1. Ti5O6 (No. 9): r2SCAN+U volume per atom 10.7 A^3/atom
2. K2LiAg3Sb2S8 (No. 81): r²SCAN density 3.76 g/cc, E_hull (compound itself excluded from the hull) 0 meV per atom, cohesive energy E_c 3.16 eV/atom
3. BaScN3 (Cmme): r2SCAN+rVV10 E_form -1.06 eV/atom
4. Cu3HgSe4 (P-43m): r²SCAN bulk elastic modulus 69 GPa
5. Zr3Pt2CuInSn2 (No. 44): HSE06 computed E_g^dir 1.01 eV, computed band-gap energy (incl. SOC) 0.60 eV
6. Ni2Ga2Al(0001) surface (No. 164), NM calculation: GGA-PBEsol work function Φ 4.57 eV
7. Zr36Ni11N12I(010) surface (No. 25), NM calculation: r²SCAN surface energy γ 2.00 J m-2
8. Sr2Mn2O4Se (Pnma): HSE06 E_form -2.29 eV/atom
9. LaZn3As3 (No. 164): r²SCAN density 5.93 g/cc, E_hull (compound itself excluded from the hull) 40 meV per atom, cohesive energy E_c 3.11 eV/atom, D(E_F) 0.17 per eV per atom
10. CaSnTeO6 (No. 149): r²SCAN bulk elastic modulus 107 GPa
11. KAc3GeTe3 (No. 214): the study of doping limits (r2SCAN+rVV10, against HSE06's band edges) p-type dopability limit above the valence band edge 0.74 eV, depth of the n-type pinning level below the bottom of the conduction band -0.85 eV
12. Mg2ZnTeS2 (No. 36): r²SCAN shear modulus of elasticity 21 GPa, elastic modulus 57 GPa